{"formula": "clean monoclinic HfO2(001) slab", "case": "C atom (in CH3; bonded to 3 H, and to 2 Hf of the surface) of reacted AlMe2(OiPr) (split into C4H10AlO (on Hf and O) and CH3 (on Hf)), adsorbate coverage of 0.95 per nm²", "xc": "HSE06 ΔSCF on r²SCAN+rVV10 geometries", "remark": "not checked against measurements; the surface is metastable, as it has a lower form; other products may be lower", "core-level C 1s binding-energy shift (relative to C bonded to 3 H and Al in gaseous AlMe2(OiPr)) [eV]": -0.83}
{"formula": "bare Cu(111) slab", "case": "C atom (bonded to H, 2 C and Zr; one of 5 alike) of intact adsorbed ZrCp(NMe2)3, adsorbate coverage of 0.67 per nm²", "xc": "RPBE ΔSCF on r²SCAN+rVV10 geometries", "remark": "not checked against measurements; a charge-transfer final state, so the main line may lie higher", "core-level C 1s binding-energy shift (relative to C bonded to H, 2 C and Zr in gaseous ZrCp(NMe2)3, after adding the adsorbate-free surface's work function) [eV]": 0.08}